Simulation summary

Q: What does r²SCAN-D4/SMD//B3LYP-D4 give for the aqueous oxidation of the Al-P bond of AlCl2(H2O)-PH2 (a cluster model of AlP) by H2O2 (3 further explicit waters, etchant at 1 mol/L, multistep oxidation) (remark: this method missed its lab check; includes the metal's uptake of water; the metal may hold too few waters)?
A: The ΔG of the reactant complex vs. separated reactants (25 °C) is -4.3 kJ mol⁻¹, the Gibbs energy of the first transition state relative to the separated reactants, 3 H transfers, 25 °C is 9.4 kJ mol⁻¹, the Gibbs free energy of Int-1 referenced to reactants at infinite separation, bond whole, no new group besides water on the metal, T = 25 °C is -68.8 kJ mol⁻¹, the relative free energy of TS2 at 25 °C (Al-O bond formation, separated reactants taken as zero) is -40.1 kJ mol⁻¹, the ΔG(IM2) relative to isolated reactants (bond unbroken, new metal-bound group other than H₂O, T = 25 °C) is -57.4 kJ mol⁻¹ and the free energy at 25 °C of the third activated complex (2 hydrogen transfers) with the separated reactants taken as zero is -43.9 kJ mol⁻¹.

Q: What does r²SCAN+rVV10//rev-vdW-DF2 give for CH₃CH₂I* → C₂H₅* + I* on Ru(0001) at a DMBD precoverage of 1.3 nm⁻² (1.59 nm² cell, dmbd: 2,3-dimethylbutadiene) (remark: the same calculation in rev-vdW-DF2 missed its lab check on clean surfaces' barriers; further bonds break past the saddle)?
A: The activation energy from the adsorbed reactant is 0.19 eV and the reverse barrier referenced to the products adsorbed separately is 1.90 eV.

Task: estimate the RPBE ΔSCF on r²SCAN+rVV10 geometries result for a surface W atom (bonded to 10 W, and to W and Cl of the adsorbate; 0.1 Å above the adsorbate-free surface's top heavy atom; one of 4 alike) beside the adsorbed product of the step WCl4* → WCl3* + Cl* (earlier: WCl5 dissociates at its bond to Cl) on bare (110)-oriented tungsten surface (adsorption density 0.88 nm⁻²) (remark: its lab check passed, but had no case like this; the product may have lower forms).
Answer: W 4f7/2 core-level binding energy (CLBE, Fermi-level reference, aligned to one measured peak) 31.21 eV and W 4f7/2 chemical shift referenced to the substrate's own W 4f7/2 line -0.19 eV

Task: estimate the HSE06 on r²SCAN+rVV10 geometries result for an antipolar o-Hf₀.₅Zr₀.₅O₂ (100) film (Pbca, freestanding, 6 cation layers thick) (1 HCl adsorbed on each side of the slab per 27 Å² cell, Hf and Zr on alternating planes, indexed to a 10.0 × 5.2 × 5.1 Å bulk cell) (remark: not checked against measurements).
Answer: surface formation energy (mean of both faces, relative to the crystal and free HCl at 0 K) 0.7 J/m^2, energy measured from the monoclinic (P21/c) bulk and a reservoir of free HCl at 0 K 253.5 meV per cation and ΔE_bulk of the parent phase relative to the m-phase (P21/c) 55.4 meV per cation

Task: estimate the r²SCAN on HSE06 geometries result for a Sn atom occupying an As lattice site in cubic gallium monoarsenide (charge 0, spin 1/2, about C1 symmetry, nucleus: As with 4 Ga at 2.45 to 2.48 Å, 3.98 Å from the atom with the most spin) (remark: probably depends on the cell's size; sensitive to the k-mesh; rough, as it's sensitive to the k-mesh; the sign means little, as η is near 1).
Answer: eQV_zz/h at the ⁷⁵As nucleus -5.85 MHz

Task: estimate the rev-vdW-DF2 result for MoO₂Cl₂ adsorbed on Al-precovered Mo(321) with 5.4 Al atoms per nm² (lateral cell area: 1.11 nm²) (remark: it may split as it lands).
Answer: longest Mo-O bond length in the adsorbate 2.09 angstrom

Q: What does harmonic transition-state theory on optB88-vdW//rev-vdW-DF2 give for the reaction H₂* → 2 H* on Rh(111) precovered with 2.5 MeCp per nm² (lateral cell area: 1.57 nm²) (remark: the same calculation in rev-vdW-DF2 missed its lab check on clean surfaces' barriers; an adsorbed state may be short-lived; only a state on top of the layer, and a chemisorbed one may have been missed; it may split as it lands; no saddle, as the path falls straight to the products)?
A: The log10 of the forward rate constant in s⁻¹ at 200 °C is 9.1, the log10 of the forward rate constant in s⁻¹ at 300 °C is 9.3 and the log10 of the forward rate constant in s⁻¹ at 400 °C is 9.4.

Q: What does ωB97M-V/SMD//B3LYP-D4 with no outer waters give for the aqueous species Ce(C₂F₃O₂)(H₂O)₈²⁺ (tricapped trigonal prismatic, doublet, ligand bound by 1 carboxyl O; ligand, in any protonation state: trifluoroacetate)?
A: The E(HOMO) is -9.191 eV, the lowest unoccupied MO energy (orbital may be spatially diffuse) is 0.251 eV, the continuum solvation free energy ΔG_solv is -972.3 kJ mol⁻¹ and the dipole moment about the center of mass is 23.72 D.

Task: estimate the B2GP-PLYP-D3(BJ)//ωB97X-D3(BJ) result for the gas-phase dissociative electron attachment e⁻ + Y(NH2)(NMe2)2 → Y(NMe2)2 + NH2⁻ (remark: not checked against measurements).
Answer: 0 K thermochemical limit for the reaction 3.47 eV

Task: estimate the r²SCAN-D4//ωB97X-D3(BJ) result for the reactant complex (RC) for the abstraction GaF₃(g) + SiCl₃(g) → GaF₂(g) + SiCl₃F(g) (S = 1/2) (remark: not checked against measurements).
Answer: relative enthalpy ΔH at 298 K (isolated reactants taken as zero) -55.8 kJ mol⁻¹

Task: estimate the RPBE//rev-vdW-DF2 result for CH₂OH on CO-precovered Ir(111) (3.9 CO/nm²) (lateral cell area: 1.03 nm²) (remark: the same calculation in rev-vdW-DF2 missed its lab check on clean surfaces).
Answer: formation energy w.r.t. CH₄(g) + H₂O(g) + H₂(g) 1.93 eV and change in adsorbate binding energy from the clean surface (positive = weakened, negative = strengthened) 0.32 eV

Task: estimate the CCSD(T)//ωB97X-D3(BJ) result for the protonolysis reaction Si(CH₃)₄(g) + HBr(g) → SiBr(CH₃)₃(g) + CH₄(g).
Answer: enthalpy change from reactants to products at 298 K -109.8 kJ mol⁻¹

Task: estimate the rev-vdW-DF2 result for an ordered monolayer of the thiol C10H5F17S (R-SH → RS* + H*, R = 1H,1H,2H,2H-perfluorodecyl, H* on a surface anion) on pristine MgO(100) (surface density 3.25 molecules per nm², 2 in each cell) (remark: this kind of calculation missed its lab check; protons moved, so the layer isn't quite the equation's product).
Answer: ML thickness (top atom of uncoated substrate to top atom of film, leaving out H) 14.1 angstrom

Task: estimate the RPBE on r²SCAN geometries result for one impact of a neutral 25 eV Ar atom on H:Si₀.₅Ge₀.₅(100)-2×1 with one terminal H on each of the two atoms of every dimer (normal incidence aimed 0.67 Å from H and 1.18 Å from Ge, the first 1.4 Å above the top and the second at the top, slab at 0 K, at F_max on the projectile) (remark: not checked against measurements; one trajectory, not a mean).
Answer: potential energy referenced to the undisturbed surface and a distant projectile 9.88 eV

Task: estimate the DD-PBE0 on r²SCAN geometries result for an extra Ru atom in amorphous La2O3 (mean over cells' lowest sites) (remark: not checked against measurements; a learned potential made the glass).
Answer: trap level Et − Ev (+4/+3) 1.83 eV

Q: What does HSE06 on r²SCAN geometries give for an O atom (bonded to 1 In and 2 Ga; 2.74 Å from the defect) at an O vacancy with one H 2.3 Å away (charge -1; as H on metal; the missing O was bonded to 1 In, 2 Ga and 1 Zn; the metals nearest to the vacant site are Ga at 1.6 Å, In at 1.7 Å, Ga at 2.5 Å, Zn at 2.6 Å and In at 3.7 Å) in amorphous mixed oxide of indium, gallium and zinc in the atomic proportions 1:2:1 (remark: such values missed their lab check; a learned potential made the glass; metals trap two of the electrons, and in HSE06 such forms are almost never as stable as charge +1)?
A: The ¹⁷O QCC (C_Q) is 5.19 MHz.

Q: What does r²SCAN give for an In atom (bonded to 5 O; 3.59 Å from the defect) at interstitial H (charge -1; as a hydroxyl; nearest metals Zn at 2.4 Å, In at 2.5 Å, Zn at 2.6 Å, In at 2.8 Å and In at 3.1 Å) in a-In-Zn-O (cation ratio In:Zn = 2:1) (remark: such values missed their lab check, which had only other elements; a learned potential made the glass; metals trap two of the electrons, and in HSE06 such forms are almost never as stable as charge +1; includes a lasting rearrangement of the glass)?
A: The QCC C_Q for In-115 is -90 MHz and the asymmetry parameter η of the electric field gradient tensor is 0.31.

Task: estimate the PBEsol result for MgO in the rock-salt structure with Be occupying 6 of the 16 Mg sites in the cell (constant-strain, single-domain values at 0 K for one stress-free quasirandom P1 structure, pseudocubic axes ordered a ≤ b ≤ c) (remark: the same calculation in r2SCAN+rVV10 missed its lab check; the rock-salt cell is probably only metastable; the rock-salt cell is far from its ideal form; r2SCAN+rVV10 misses the rise in permittivity seen in real (Be,Mg)O films).
Answer: static dielectric constant along b 7.01 and static permittivity εc 16.5

Q: What does LAK ΔSCF on r²SCAN geometries give for a W atom (bonded to 8 W at 2.51 to 3.32 Å and 2 Hf at 3.04 to 3.53 Å; 2.0 Å from the defect's centre; in the electrode's outer plane that the polarization points towards) at an O vacancy (2.0 Å into the orthorhombic Hf0.5Zr0.5O2 from the electrode's outer plane that the polarization points towards) in a stack of W(001)/orthorhombic Hf₀.₅Zr₀.₅O₂/W(001) stack (remark: atoms' shifts narrowly missed their lab check; one small model of the interface)?
A: The W 4f7/2 XPS peak position in binding energy (EF = 0, calibrated to one measured peak) is 30.71 eV and the W 4f BE shift vs. the mean BE inside the defect-free electrode is -0.30 eV.

Task: estimate the LAK on r²SCAN geometries result for an O atom (bonded to 1 In and 3 Zn; 3.22 Å from the defect) at interstitial H (charge -1; as H on metal; nearest metals Zn at 1.7 Å, Zn at 1.7 Å, Zn at 2.6 Å, Zn at 2.7 Å and Zn at 3.0 Å) in amorphous mixed oxide of indium, gallium and zinc in the atomic proportions 2:1:3 (remark: such values missed their lab check; a learned potential made the glass; usually not the lowest form at this charge; includes a lasting rearrangement of the glass).
Answer: ¹⁷O QCC (C_Q) -1.22 MHz

Q: What does ωB97X-D3(BJ) give for the transition state for gas-phase oxidative addition of HBr to Co(CO)₂(NO) to give CoHBr(CO)₂(NO) (singlet-state reaction) (remark: spin-contaminated)?
A: The imaginary-mode wavenumber (magnitude) is 572 1/cm, the sum of Hirshfeld atomic charges Σq over the fragment from reactant 1 is 0.14 e and the magnitude of the fragment spin population of reactant 1 is 0.06.

Q: What does r²SCAN+rVV10//rev-vdW-DF2 give for the reaction SiH3Cl* → SiH3* + Cl* on Si-terminated PtSi(011) (axes b < a < c) precovered with 15.8 Si per nm² (1.58 nm² cell) (remark: the same calculation in rev-vdW-DF2 missed its lab check on clean surfaces' barriers; the search may have missed a lower arrangement of the layer)?
A: The activation energy from the adsorbed reactant is 0.45 eV and the transition-state energy relative to the gas-phase reactant is 0.07 eV.

Q: What does r²SCAN give for Re at an interstitial site in orthorhombic zirconium disilicide (Cmcm)?
A: The Bader charge on Re is -1.79 e, the Re magnetic moment is 0 μB, the relaxation volume ΔV_rel is 21.3 Å³, the closest Re-Si contact is 2.32 angstrom and the closest Re-Zr contact is 2.92 angstrom.

Q: What does r²SCAN+rVV10 give for one Mn adatom at the A step of Ni(111), the step with a square microfacet?
A: The energy at the lower step edge relative to the terrace is -0.907 eV.